Calculated properties

formula & system & functional & remark & result \\
\hline
an O vacancy near the interface of amorphous Al2O3 on amorphous InGa3Zn2O8 & 2.0 Å into the amorphous Al2O3 from interface 1 & TASK & one site in one model; one charge is only metastable; includes a wider rearrangement of the stack; an unsure charge correction; a lower structure may be missing; the same calculation in HSE06 missed its lab check & (+2/+1) charge transition level above the VBM of amorphous InGa$_{3}$Zn$_{2}$O$_{8}$ 3.30 eV \\
interstitial H near the interface of amorphous HfO2 on amorphous InGa3Zn2O8 & 0.6 Å into the amorphous InGa3Zn2O8 from interface 2, bonded to 1 O at charge +1, bonded to 1 Ga + 1 Hf at charge -1 & TASK & one site in one model; a metastable level in HSE06; the glass itself may hold the carrier; the same calculation in HSE06 missed its lab check & (0/-1) charge transition level above the VBM of amorphous InGa$_{3}$Zn$_{2}$O$_{8}$ 0.06 eV \\